{"formula": "(20-1) Ta12WO33 surface", "sg": "C2", "xc": "r²SCAN+rVV10", "remark": "may be polar", "surface energy per unit area [J/m2]": 1.40}
{"formula": "TaGe2", "sg": "P6222", "xc": "the Boltzmann equation for a metal (on r²SCAN's electron-phonon coupling, with PBEsol's spin-orbit correction)", "conduction-electron mean free path at room temperature calculated with r2SCAN plus any correction for spin-orbit interaction [nm]": 5.5, "r2SCAN electron-phonon resistivity at room temperature, SOC-corrected where applicable [micro-ohm cm]": 43.52, "ρ(300 K) for 8 nm × 8 nm wire (r2SCAN, SOC-corrected where applicable) [micro-ohm cm]": 56.6, "Drude relaxation time at room temperature (r2SCAN, with any spin-orbit correction) [fs]": 7.8, "resistivity along the most resistive direction divided by that along the least resistive (r²SCAN, any spin-orbit correction included)": 1.08, "phonon-limited resistivity at room temperature along the most conductive direction (r2SCAN, with any spin-orbit correction) [micro-ohm cm]": 41.33}
{"formula": "Mg2In2SeS4", "sg": "P-3m1", "xc": "r²SCAN+rVV10", "lattice contribution to the thermal conductivity along a at room temperature (Boltzmann transport, r2SCAN functional) [W/mK]": 9.02, "lattice thermal conductivity along the b axis at room temperature (BTE, r2SCAN) [W/mK]": 9.02, "lattice thermal conductivity along the c axis at room temperature (BTE, r2SCAN) [W/mK]": 1.60, "κ-weighted median phonon MFP (r2SCAN, BTE, 300 K) [nm]": 42.1, "mean κ_lat at room temperature with no phonon–isotope scattering (r2SCAN phonon BTE) [W/mK]": 6.61, "4-phonon to total scattering rate ratio for heat-carrying modes (phonon BTE, r2SCAN, 300 K) [%]": 10.5}
{"formula": "ThIr2Si2", "sg": "P4/nmm", "case": "(111) surface", "xc": "r2SCAN meta-GGA", "surface energy per unit area [J/m2]": 1.82}
{"formula": "Zr2SnGe3", "sg": "Pmma", "xc": "the Boltzmann equation for a metal (r²SCAN, scaled by Ziman's formula, with PBEsol's spin-orbit correction)", "phonon-limited resistivity at 77 K from the Ziman formula (r2SCAN, including any spin-orbit correction) [micro-ohm cm]": 6.35}
{"formula": "CuHg2BS4", "sg": "I-4", "xc": "r²SCANh", "calculated minimum direct band gap [eV]": 1.11, "calculated band gap with SOC [eV]": 1.10, "mass density [g/cc]": 6.55, "energy above the convex hull of competing phases [meV atom⁻¹]": 35}
{"formula": "LuCuGe", "sg": "P-6m2", "xc": "r2SCAN meta-GGA", "signed spin polarisation of the current (majority +, minority −) [%]": 0.00, "minimum directional plasma frequency [eV]": 4.04, "maximum directional plasma frequency ωp,max [eV]": 7.57, "bulk resistivity times mean free path, ρ0λ [10⁻¹⁶ Ω m²]": 12.1, "product of bulk resistivity and mean free path along the most favourable axis [10⁻¹⁶ Ω m²]": 6.3, "resistivity scaling figure of merit ρ0 × λ (worst axis) [10⁻¹⁶ Ω m²]": 22.7}
{"formula": "(101) MnP-type palladium monogermanide surface", "sg": "Pnma", "xc": "DFT (PBEsol)", "surface energy per unit area [J/m2]": 1.30}